Calculations on NaSc2S3 in P63/mmc with r²SCAN yield a formation energy per atom of -2.0 eV per atom.
With r²SCAN, we obtain for tetragonal Ni2BaP4 a formation energy per atom of -0.8 eV per atom.
Calculations on Rh2Ta in Cmmm with r²SCAN yield a formation energy per atom of -0.6 eV per atom.
With r2SCAN+U, we obtain for CeAsO4 in P21/c a formation energy per atom of -2.7 eV per atom.
Calculations on Rh3NiY2Ge4 in P-4m2 with r²SCAN yield a formation energy per atom of -0.9 eV per atom.
Calculations on C12H16CdN2O8 in C2/m with r2SCAN+rVV10 yield a formation energy per atom of -0.6 eV per atom.
With r²SCAN, we obtain for RuMnAs4 in P2/m a formation energy per atom of -0.3 eV per atom.
With r²SCAN, we obtain for Co4Rh in I4/m a formation energy per atom of 0.0 eV per atom.
Calculations on AgAc2TlS4 in Cmcm with r2SCAN+rVV10 yield a formation energy per atom of -1.7 eV per atom.
With r²SCAN, we obtain for Sn4Ti6Sc in R-3m a formation energy per atom of -0.5 eV per atom.
Calculations on Os7U4Ge6 in Im-3m with r²SCAN yield a formation energy per atom of -0.4 eV per atom.
Calculations on MgSrCs2As2 in P-4m2 with r2SCAN+rVV10 yield a formation energy per atom of -0.9 eV per atom.